Simulation summary

initially bare, fully dehydroxylated (siloxane-bridged) α-quartz SiO2(0001) after loss of 2.8 O/nm² and uptake of 2 Cl per O lost, in-plane supercell area: 1.44 nm2
functional: r2SCAN+rVV10
remark: a rebuilt layer, which a real surface needn't reach; from a provisional projection
mean Cl-Si ICOHP (added Cl bonded to 1 Si): -8.31 eV
mean Cl-Si bond order ICOBI (added Cl bonded to 1 Si): 0.93